First-principles data

Ga2NP in P3m1, trigonal, lattice parameters set to Al2NP values by DFT (PBEsol) → lowest zone-centre optic mode frequency (negative when imaginary) 85.13 1/cm